Task: estimate the Boltzmann equation in r2SCAN+U result for MoAlScO6 (P321, #150) (temperature: 300).
Answer: isotropically averaged lattice contribution to the thermal conductivity at room temperature (DFT+U, r2SCAN functional) 4.16 W/(m·K), lattice thermal conductivity along the least conductive direction at room temperature (BTE, r2SCAN+U) 3.97 W/(m·K), κ_lat anisotropy ratio (max/min) at room temperature from BTE calculations using r2SCAN with a Hubbard U correction 1.14, mean fractional phonon linewidth ⟨Γ/ω⟩ at room temperature from r²SCAN+U 3.0 % and coherence fraction κC/κL at room temperature (r2SCAN+U, BTE) 19 %